oxygen vacancy near the a-HfO2/a-SiO2 interface (model 2), 1.0 Å into the amorphous HfO2 from interface 1, total charge +1, reaction: H in the O vacancy → the vacancy + H on a nearby anion / DFT-r2SCAN (remark: one path at one site in one model; only H's modes are counted; not checked against measurements) / zero-point vibrational energy (ZPVE) correction to the forward barrier height, with H -0.048 eV / zero-point energy contribution to the forward reaction barrier for deuterium -0.034 eV / ZPVE correction to the reverse reaction barrier with H -0.159 eV / zero-point shift of the backward barrier, ²H -0.113 eV / change in reaction energy due to zero-point energy, for hydrogen 0.111 eV / reaction ZPE change, products minus reactants, with D 0.079 eV
Si-I, complex formed by a Cl interstitial defect and the vacancy, most stable configuration of each charge state / DFT-HSE06 (remark: the spin is unsure) / ε(+2/+1) − E_VBM at ΔV/V = -1.5% (hydrostatic) 0.163 eV / ε(+2/+1) − E_VBM at ΔV/V = +1.5% (hydrostatic) 0.167 eV / thermodynamic transition level (+2/+1) relative to the valence band maximum, uniaxial stress along [110] giving -1% strain, energetically preferred orientation 0.069 eV / thermodynamic transition level (+2/+1) relative to the valence band maximum, uniaxial stress along [110] giving +1% strain, energetically preferred orientation 0.120 eV
wurtzite Al0.67Sc0.33N alloyed with Ca at 8.33% of the metal sites and O at 8.33% of the non-metal sites, zero stress, one Al28Sc16Ca4N44O4 special quasirandom structure (SQS) / r²SCAN+rVV10 / cell volume per cation 23.91 Å^3 / unit-cell c/a ratio 1.517 / average internal parameter u 0.3989
step AlI3(ad) + [Ni(tmeda)Cl2](ad) → AlClI3(ad) + [Ni(tmeda)Cl](ad) at the Al/Ni-terminated (110) face of NiAl, tmeda: tetramethylethylenediamine / r²SCAN+rVV10//rev-vdW-DF2 (remark: the same calculation in rev-vdW-DF2 missed its lab check; the saddle is mainly another motion than the bond's breaking; further bonds break past the saddle; the top lies below the separated reactants or products) / barrier height from the separately adsorbed reactants -0.12 eV
reaction SiCl* → Cl* + Si* on Si-terminated tetragonal MoSi2(112) precovered with 4.8 Si per nm², 1.24 nm² surface supercell / optB88-vdW//rev-vdW-DF2 (remark: the same calculation in rev-vdW-DF2 missed its lab check on clean surfaces' barriers; the barrier may be far too high, as the path may not begin at the reactant's lowest pose; the surface itself rearranges; a lower path, on which other bonds change too, may exist) / forward activation barrier from the adsorbed reactant 0.98 eV
layered hexagonal phase of AlN with a lutetium cation fraction of 33.3%, constrained to stay flat, on a wurtzite-phase (0001) template at -2% epitaxial strain, single quasirandom Al32Lu16N48 supercell / r²SCAN+rVV10 / effective coordination number around Al 3.3 / average bond length of Al 1.812 angstrom / effective coordination number around Lu 4.1 / average bond length of Lu 2.107 angstrom / effective coordination number around N 2.9 / average bond length of N 1.854 angstrom
marcasite-type CoSb2, at the r2SCAN equilibrium geometry, lattice constants ordered c < a < b / r²SCAN + spin-orbit coupling + Boltzmann transport with a constant relaxation time (remark: the same calculation in r2SCAN missed its lab check on Hall coefficients for a constant mean free path; a component's sign depends on the scattering that is assumed; so anisotropic that a polycrystal's value can lie far from the mean) / ordinary low-field Hall coefficient RH for B ∥ a at 295 K (negative for electrons) -1.76 ×10⁻¹⁰ m³/C / ordinary Hall effect (OHE) coefficient in a weak b-axis magnetic field at 295 K (negative for electrons) -1.81 ×10⁻¹⁰ m³/C / ordinary Hall coefficient R0 in the low-field limit (T = 295 K, H ∥ c, negative for electrons) 7.07 ×10⁻¹⁰ m³/C / low-field ordinary Hall constant at 295 K, averaged over field directions (positive if hole-like) 1.17 ×10⁻¹⁰ m³/C
H interstitial in amorphous In-Ga-Zn-O (In:Ga:Zn = 2:1:2), 161-atom model no. 5 / DFT-r2SCAN (remark: a learned potential made the glass; not checked against measurements) / average site energy over all O sites, referenced to the lowest-energy configuration found, q = +1 1.05 eV / spread (standard deviation) of the site energies over all O sites, charge state +1 0.40 eV
isolated slab with 5 metal-atom layers built from bulk P21/c ZrO2 in the (-111) orientation, 3 HCl(ads) per side per cell, cell area 44 Å² / r²SCAN+rVV10 (remark: not checked against measurements; sensitive to the arrangement of H; the k-mesh can miss a band edge) / electron affinity E_vac − EC (bulk EC, avg. of both faces) 4.63 eV
In-doped wurtzite AlN with In on 16.7% of cation sites, (0001) film, equibiaxial strain -1%, one SQS realization (Al40In8N48), single polarization domain / DFT-PBEsol (remark: not checked against measurements) / C11 355 GPa / C12 143 GPa / C13 106 GPa / C33 362 GPa / C44 92 GPa
atomic H on H-precovered Ru(0001) (7.5 H/nm²), 1.59 nm² surface supercell / RPBE//rev-vdW-DF2 (remark: the same calculation in rev-vdW-DF2 missed its lab check on clean surfaces; the clean surface's cell may differ in width) / E_ads − E_ads(clean surface), positive if weaker 0.07 eV
third transition state in the aqueous cleavage of the Si-O bond of SiF3-OSi(CH3)3 (a cluster model of a silylated oxide or low-k film) by HF2⁻, 3 further explicit waters, etchant at 1 mol/L, associative path; at this point: Si-O breaks / ωB97M-V/SMD//B3LYP-D4 / bond order (Wiberg) of the Si–O linkage to the departing fragment 0.04 / net atomic charge of the silicon centre from intrinsic atomic orbitals 2.08 e / net atomic charge of the leaving O from IAO population analysis -0.87 e
Si46N32C26H28 model of a-SiCN:H at 21 at% H, one NH3 molecule, energetically preferred site in one glass model, centered 1.89 Å from the nearest atom of the unperturbed network, closest approach H–H at 1.30 Å / PBE0-D3(BJ) on r²SCAN+rVV10 geometries (remark: not checked against measurements; the glass is a bond-switching model; bonds of the glass change; for the intact gas, which may also react with the glass) / incorporation energy relative to the isolated gas species (negative if bound) -0.57 eV
Ge (Fd-3m), ordered alloy with Ti on 1 of 16 Ge sites, neutral Ge15Ti cell of symmetry F-43m, in tension along [111], other stresses relaxed / DFT-r2SCAN (remark: on a coarse k-mesh that may miss the band edges) / Eg at the highest stress reached in r2SCAN (highest filled to lowest empty state, 0 if the impurity supplies carriers) 0.00 eV
gaseous FeF, name: iron monofluoride / ωB97M-V//ωB97X-D3(BJ) (remark: not checked against measurements; a ground state's spin is unsure) / ionisation energy (vertical) 8.17 eV / adiabatic IE 8.07 eV / electron affinity at the fixed neutral geometry 1.50 eV / EA_ad 1.54 eV
bare wurtzite ZnO(10-10), surface Zn atom (bonded to 3 O, and to N of the adsorbate; 0.2 Å above the adsorbate-free surface's top heavy atom) beside the adsorbed product of the step SiMe3(NMe2) → SiMe3* + NMe2*, coverage 0.75 per nm² / PBEsol ΔSCF on r²SCAN+rVV10 geometries (remark: its lab check passed, but had no case like this; its calibration, in a metal, may not carry over; the product may have lower forms) / Zn 2p3/2 core-electron binding energy (CEBE) from the adsorbate-free substrate's vacuum level on a scale anchored to one measured line 1026.75 eV
Al3Sc (Pm-3m), Zr dopant on a Sc site / PBEsol + defect scattering theory (remark: not checked against measurements) / dilute-limit defect resistivity per at.% 1.62 μΩ cm per at.%
Sr-Zr co-doped wurtzite GaN with 4.17% Sr and 4.17% Zr on the cation sites, zero stress, one Ga44Sr2Zr2N48 special quasirandom structure (SQS) / r²SCAN+rVV10 (remark: not checked against measurements) / piezoelectrically stiffened longitudinal sound velocity along the c axis 7.59 km s⁻¹
beta-Si3N4, C dopant on a Si site, neutral charge state, defect density 1×10²⁰ cm⁻³ / HSE06 (partly with r²SCAN force constants) + T-matrix and Boltzmann transport (remark: the same calculation in r2SCAN missed its lab check; this method makes the pure crystal's conductivity far too high) / 300 K lattice thermal conductivity k⊥c 114 W/m-K / lattice thermal conductivity along the c axis at 300 K 240 W/m-K
(001)-oriented monoclinic ZrO2 on amorphous SiO2, O atom (bonded to 4 Zr at 2.16 to 2.34 Å; 2.4 Å into the monoclinic ZrO2 from the interface) in a stack / PBEsol ΔSCF on HSE06 geometries (remark: atoms' shifts narrowly missed their lab check; one small model of the interface) / O 1s core-level shift relative to the mean binding energy inside the monoclinic ZrO2 0.22 eV / initial-state part of the O 1s shift (relative to the mean line inside the monoclinic ZrO2) 0.18 eV / final-state (screening) part of the O 1s shift (relative to the mean line inside the monoclinic ZrO2) 0.04 eV
orthorhombic antipolar Hf0.5Zr0.5O2 (space group No. 61, Pbca) containing lutetium on 6.25% and tantalum on 6.25% of its cation sites, zero stress, one Hf14Zr14Lu2Ta2O64 special quasirandom structure (SQS) / DFT-r2SCAN (remark: not checked against measurements) / total energy relative to the ferroelectric orthorhombic phase (Pca21) -13.1 meV per formula unit
gas-phase reaction V(OiPr)4 + NH3 → V(NH2)(OiPr)3 + iPrOH / transition-state theory on ωB97M-V//PBE0-D3(BJ) (remark: not checked against measurements; the barrier from the reactants' complex may be much higher) / lg(k′/s⁻¹) at 200 °C and 100 Pa coreactant partial pressure, pseudo-first-order -5.9 / lg(k′/s⁻¹) at 300 °C and 100 Pa coreactant partial pressure, pseudo-first-order -4.6 / lg(k′/s⁻¹) at 400 °C and 100 Pa coreactant partial pressure, pseudo-first-order -3.6
peroxide-type STH defect (q = +2) in a-InGaZnO (In/Ga/Zn = 5/1/6), on atoms within a few Å of an O site at the top of the valence band, originally bonded to Ga at 1.90 Å, Zn at 1.95 Å, Zn at 2.07 Å, In at 2.33 Å, Fermi level at the conduction band minimum, against the perfect film / DD-PBE0 (remark: a learned potential made the glass; not checked against measurements, and a related check on crystals missed; one site in one model) / ΔEf (charge +2) 3.42 eV
Mn substituting for Al at the coincidence interface of Al3Sc(111) with O-terminated α-quartz SiO2(0001), one solute atom per 0.87 nm², matched at 3:4 surface cells, rotated by 30°, SiO2 strained by 1.7% and 1.7% / DFT-r2SCAN (remark: not checked against measurements; an idealized interface, with no sites tried inside the SiO2; the partner has distorted; a lower structure may exist; the conductor would break within itself first; the fracture surfaces are metastable; the bare oxygen-rich face may have a lower form) / E_seg,FS (substitutional site in bulk Al3Sc, solute on the Al3Sc fracture surface, negative if favourable) -0.02 eV